methylated amorphous SiO2 with 2.8 × 10¹⁴ Si-CH3/cm² and 1.4 × 10¹⁴ OH/cm² (SiOCH model), reaction O-H* + Ru(acac)3 → O-Ru(acac)2* + Hacac (Ru(acac)3 = tris(acetylacetonato)ruthenium) at a full inhibitor layer of (dimethylamino)trimethylsilane (bound by SiMe3(NMe2) + H* → SiC3H9* + C2H7N; 0.7 per nm²), cell footprint 1.45 nm², gas pressure set to 10 Pa by transition-state theory on r2SCAN+rVV10 (remark: not checked against measurements; an unconfirmed saddle; one patch of a glass that a learned potential made; the slab may have a lower form; with estimated vibrations) => log10 of the reverse rate constant in s⁻¹ at 250 °C 12.4, base-10 logarithm of the reactive sticking coefficient, 250 °C -17.1
W(110) (clean surface), reaction [C5H14NSi]* + SiH2I2 → I* + [C5H14NSi]SiH2I* at a full inhibitor layer of (dimethylamino)trimethylsilane (bound by SiMe3(NMe2) → SiC5H14N* + ½ H2; 2.0 per nm²), cell footprint 1.48 nm², gas pressure set to 10 Pa by transition-state theory on r2SCAN+rVV10 (remark: not checked against measurements; a product has no bond to the surface, and might desorb; other bonds change too; with estimated vibrations) => log10 of the reverse rate constant in s⁻¹ at 400 °C -4.6
TiN(111) with θ(O) = 1 at the next N sites and θ(H) = 1/3 on top of the O, reaction O-H* + Si(nPr)(OMe)3 → O-Si(nPr)(OMe)2* + MeOH (Si(nPr)(OMe)3 = trimethoxy(propyl)silane), cell footprint 0.93 nm², gas pressure set to 10 Pa by transition-state theory on optB88-vdW//r2SCAN+rVV10 (remark: r2SCAN+rVV10 missed its lab check on sticking probabilities) => log10 of the reverse rate constant in s⁻¹ at 250 °C -1.0, base-10 logarithm of the reactive sticking coefficient, 250 °C -6.0
NH2/NH-terminated amorphous Si3N4 (4.3 NH2/nm², 4.3 NH/nm²), reaction N-H* + Hf(MeCp)2Me2 → N-Hf(MeCp)2Me* + CH4 (Hf(MeCp)2Me2 = dimethylbis(methylcyclopentadienyl)hafnium) at a full inhibitor layer of acetylacetone (enol) (bound by Hacac + NH2* → C5H7O2* + NH3; 3.4 per nm²), less one molecule per cell,, cell footprint 1.16 nm², gas pressure set to 10 Pa by transition-state theory on r2SCAN+rVV10 (remark: not checked against measurements; a spectator ligand has slipped on or left its metal; its edge-sharing tetrahedra may be unusually reactive; one patch of a glass that a learned potential made; the slab has a lower form; with estimated vibrations) => log10 of the reverse rate constant in s⁻¹ at 250 °C 5.8
Ru(0001) (clean surface), reaction RuCp2 → C10H9Ru* + H* (by C-H scission; RuCp2 = bis(cyclopentadienyl)ruthenium) at a full inhibitor layer of (dimethylamino)trimethylsilane (bound by SiMe3(NMe2) → SiC5H14N* + ½ H2; 1.9 per nm²), cell footprint 1.57 nm², gas pressure set to 10 Pa by transition-state theory on r2SCAN+rVV10 (remark: not checked against measurements; an unconfirmed saddle; the inhibitors move aside, over an unknown barrier; with estimated vibrations) => log10 of the reverse rate constant in s⁻¹ at 250 °C 4.6, base-10 logarithm of the reactive sticking coefficient, 250 °C 0.0
Mo(110) (clean surface), reaction C6H17N2Si* + H2O → SiMe2(NMe2)2 + OH* at a full inhibitor layer of bis(dimethylamino)dimethylsilane (bound by SiMe2(NMe2)2 → SiC6H17N2* + ½ H2; 2.0 per nm²), cell footprint 1.54 nm², gas pressure set to 10 Pa by transition-state theory on r2SCAN+rVV10 (remark: this method missed its lab check on layers' densities and losses; other bonds change too) => log10 of the reverse rate constant in s⁻¹ at 250 °C 2.2, E_a,des of the gaseous product at 250 °C (Arrhenius) 0.91 eV, log₁₀ of the Arrhenius prefactor for desorption of the gaseous reaction product, in s⁻¹, at 250 °C 21.1, 250 °C desorption rate constant of the gaseous product, as log10(k/s⁻¹) 12.3
Cu(111) (clean surface), reaction [C2H5O]* + Hf(NEtMe)4 → NEtMe* + [C2H5O]Hf(NEtMe)3 (Hf(NEtMe)4 = tetrakis(ethylmethylamido)hafnium) at a full inhibitor layer of ethanol (bound by EtOH → C2H5O* + ½ H2; 4.7 per nm²), cell footprint 1.48 nm², gas pressure set to 10 Pa by transition-state theory on r2SCAN+rVV10 (remark: not checked against measurements; a surface atom is drawn up, over an unknown barrier; from a constrained structure, not a true saddle; with estimated vibrations) => log10 of the reverse rate constant in s⁻¹ at 250 °C 9.2
amorphous HfO2 surface with an OH density of 6.7 nm⁻², reaction O-H* + Hf(NEtMe)4 → O-Hf(NEtMe)3* + HNEtMe (Hf(NEtMe)4 = tetrakis(ethylmethylamido)hafnium) at a full inhibitor layer of aniline (bound by aniline + OH* → C6H6N* + H2O; 4.2 per nm²), cell footprint 1.19 nm², gas pressure set to 10 Pa by transition-state theory on r2SCAN+rVV10 (remark: not checked against measurements; a surface atom is drawn up, over an unknown barrier; an unconfirmed saddle; one patch of a glass that a learned potential made; with estimated vibrations) => log10 of the reverse rate constant in s⁻¹ at 250 °C 0.2, base-10 logarithm of the reactive sticking coefficient, 250 °C -24.8